{"formula": "O-deficient site (V_O) with added N close to the a-HfO2/a-In2O3 interface", "case": "5.4 Å from interface 1 on the amorphous HfO2 side", "xc": "hybrid DFT (HSE06)", "remark": "one site in one model; the defect moves or rebonds away from this site; includes a wider rearrangement of the stack; an unsure charge correction; this method missed its lab check", "thermodynamic transition level ε(+4/+1) relative to the valence band maximum of amorphous In2O3 [eV]": 1.66}